Simulation summary

formula & space group & system & theory & remark & result \\
\hline
InAl4N5 & R-3m, No. 166 & - & PET-MAD-S 1.6+D3(BJ) (machine-learned potential) & - & lowest optical phonon at the zone centre (negative if imaginary) 122.6 cm⁻¹; mean lattice thermal conductivity at 300 K 14.78 W/(m K); lattice thermal conductivity across the c axis at 300 K 16.48 W/(m K); lattice thermal conductivity along the c axis at 300 K 11.38 W/(m K); mean lattice thermal conductivity at 300 K with a single isotope of each element 14.79 W/(m K) \\
L12 MnPt3 & Pm-3m, No. 221 & +2% biaxial strain in the (111) plane & HSE12s & - & lowest optical phonon at the zone centre (negative if imaginary) 109.5 cm⁻¹ \\
La2AgSi & Fm-3m & - & DFT-PBEsol & - & lowest optical phonon at the zone centre (negative if imaginary) 73.19 cm⁻¹ \\
Ba2HgO2Br2 & C2/m, No. 12 & +2.4% uniaxial strain along [001] & r²SCAN+D4 & - & lowest optical phonon at the zone centre (negative if imaginary) 62.60 cm⁻¹; mean electronic relative permittivity 3.622; long-wavelength refractive index (mean over directions) 1.903 \\
Pt3Se4Te2 & P3m1, No. 156 & +1.6% uniaxial strain along [11-20], other dimensions held & rVV10 & - & lowest optical phonon at the zone centre (negative if imaginary) 26.47 cm⁻¹ \\
Cd2Zn2Se3Te & R3m, No. 160 & - & Stillinger-Weber (force field) & - & lowest optical phonon at the zone centre (negative if imaginary) 49.04 cm⁻¹ \\
Au2MgZn & P4/mmm, No. 123 & on the lattice of Au2AgZn & SOGGA & - & lowest optical phonon at the zone centre (negative if imaginary) 63.59 cm⁻¹ \\
ScFe4Au & F-43m, No. 216 & - & DFT-PBEsol & - & lowest optical phonon at the zone centre (negative if imaginary) 121.8 cm⁻¹ \\
Cu2InSnSb2 & R3m, No. 160 & - & PET-OMat-S (machine-learned potential) & doubtful: it relaxed to a cell whose proportions differ from the given one's by over 8% & lowest optical phonon at the zone centre (negative if imaginary) 54.70 cm⁻¹ \\
Mo3Pb & Pm-3n, No. 223 & on the lattice of Mo3Sn & hybrid DFT (HSE06) & - & lowest optical phonon at the zone centre (negative if imaginary) 82.60 cm⁻¹ \\
hexagonal perovskite CsVCl3 & - & - & DFT (LDA) & not the ground state & lowest optical phonon at the zone centre (negative if imaginary) 54.26 cm⁻¹ \\
SrLa2O2F4 & I4/mmm & - & DFT-PBEsol & - & lowest optical phonon at the zone centre (negative if imaginary) -29.84 cm⁻¹; mean electronic relative permittivity 3.493; long-wavelength refractive index (mean over directions) 1.869; birefringence (extraordinary less ordinary index) -0.049 \\
LaPdGa3 & I4mm, No. 107 & - & hybrid DFT (HSE06) & - & lowest optical phonon at the zone centre (negative if imaginary) 74.18 cm⁻¹ \\
SnGeSi4 & P3m1, No. 156 & at 1 GPa & DFT-PBEsol & - & lowest optical phonon at the zone centre (negative if imaginary) 55.96 cm⁻¹; mean lattice thermal conductivity at 300 K 39.23 W/(m K); lattice thermal conductivity across the c axis at 300 K 44.60 W/(m K); lattice thermal conductivity along the c axis at 300 K 28.50 W/(m K); mean lattice thermal conductivity at 300 K with a single isotope of each element 44.93 W/(m K) \\
Cs2SrCaCl6 & Fm-3m, No. 225 & - & PET-MAD-S 1.6 (machine-learned potential) & - & lowest optical phonon at the zone centre (negative if imaginary) -64.16 cm⁻¹ \\
ScIrGa2 & Cmcm, No. 63 & - & DFT-PBEsol & - & lowest optical phonon at the zone centre (negative if imaginary) 65.35 cm⁻¹ \\